* Ni at the Mo(110)/TaN(0001) coincidence interface with N-terminated WC-type TaN, most stable site, one solute atom per 1.05 nm², matched at 15:14 surface cells, rotated by 0.4°, TaN strained by 1.4% and -0.7%: r²SCAN (remark: an idealized interface, with no sites tried inside the TaN) nearest Mo neighbour distance from the Ni solute 2.63 Å, nearest N neighbour distance from the Ni solute 3.60 Å, Bader partial charge of the Ni impurity atom -0.52 e, on-site moment of the Ni solute by Hirshfeld population analysis 0.00 Bohr magnetons, V_Vor(Ni solute) 15.5 Å^3